Simulation summary

When CSe2 in Pa-3 is calculated with HSE06+D3, the volume is 34.5 Å³ per atom.